* GeTe2 (I4/mcm, no. 140): LDA mean atomic volume 27.1 Å^3/atom
* C4H6N4O3S2 (P-1, no. 2), at 1 GPa: HSE06+D3 calculated bandgap 4.44 eV
* InFe6Ge (P4/mmm, no. 123), on the lattice of Fe6AlGe: PBEsol magnetic moment 1.65 μ_B/atom
* Bi2SnZn (Pmmn, no. 59), +1% uniaxial strain along [001]: PBEsol mean atomic volume 26.6 Å^3/atom
* Au4NbMg3 (P4/mmm, no. 123), +2% biaxial strain in the (001) plane: r²SCAN mean atomic volume 17.5 Å^3/atom
* Mo5Ta2 (I4/mmm, no. 139): HSE12s calculated bandgap 0.00 eV
* Al2In3P2Sb3 (R3m, no. 160), +2.4% uniaxial strain along [1-100]: r²SCAN strain energy 4.075 meV/atom, σ (uniaxial, tension positive) 1.892 GPa
* Pd3Se2 (R32, no. 155): r²SCAN near-Fermi-level density of states (DOS, window half-width ≈ 0.2 eV) 0.370 states/eV per atom, G_Hill 32.88 GPa, VRH Young's modulus 88.76 GPa, c11 150.3 GPa, c12 96.46 GPa, c13 61.33 GPa
* PdCo4 (C2/m): SevenNet-l3i5 (machine-learned potential) frequency of the lowest Γ-point optical mode (negative values denote imaginary frequencies) 109.9 1/cm
* CaCo5 (P6/mmm): PET-OMat-S (machine-learned potential) mean atomic volume 14.0 Å^3/atom
* AuBa2O2Br (R-3m, no. 166): SCAN mean atomic volume 26.9 Å^3/atom
* WTi5 (Amm2, no. 38): PET-OMat-S (machine-learned potential) frequency of the lowest Γ-point optical mode (negative values denote imaginary frequencies) 47.37 1/cm
* MnRbSe2 (C2/c, no. 15): SevenNet-0 (machine-learned potential) mean atomic volume 31.8 Å^3/atom
* HfSHCl (R3m, no. 160): HSE06+D3(BJ) E_f -1.55 eV per atom
* SnCdAs2 (Cm, no. 8): PBEsol (remark: doubtful: it relaxed to a cell whose proportions differ from the given one's by over 8%) mean atomic volume 28.2 Å^3/atom
* C5H11NO2 (P21/c, no. 14): rVV10 frequency of the lowest Γ-point optical mode (negative values denote imaginary frequencies) 20.69 1/cm